Formula, Case, Theory, Remark, Result
the reaction HCl* + O* → OH* + Cl* on Ru(0001), -, harmonic transition-state theory on RPBE//rev-vdW-DF2, -, "log10 of the backward rate constant in s⁻¹ (300 °C, per site at unit coverages) 4.3"
amorphous SiO2 with 4.1 OH per nm², "etch step (*O)2Si(OH)2 + HF(g) + H2O(g) → (*O)SiF(OH)2 + *OH + H2O(g) (HF breaking the Si-O back bond, with H2O as the proton's relay), at a site where one Si atom starts bonded to O at 1.60, O at 1.63, O at 1.64, O at 1.64 Å, 1.45 nm² cell", r2SCAN+rVV10, "one patch of a glass that a learned potential made; one site of one small amorphous model; the surface is metastable, as it has a lower form", "Si-F distance at the transition state (a bond that the reaction forms) 1.90 Å; O-H distance at the transition state (a bond that the reaction forms, shorter of two) 1.03 Å; O-H distance at the transition state (a bond that the reaction forms, longer of two) 1.71 Å; F-H distance at the transition state (a bond that the reaction breaks) 1.49 Å; O-H distance at the transition state (a bond that the reaction breaks) 1.00 Å; Si-O distance at the transition state (a bond that the reaction breaks) 1.69 Å"
the gas-phase dissociative ionization e⁻ + HfCl2(OH) → HfCl2 + OH⁺ + 2 e⁻, -, ωB97M-V//ωB97X-D3(BJ), not checked against measurements, thermochemical threshold energy at 0 K 18.52 eV
the reaction SiH3CH3* → CH3* + SiH3* on Si-terminated IrSi(011) (axes b < a < c), -, rev-vdW-DF2, not checked against measurements, reaction energy (each species adsorbed separately) -1.53 eV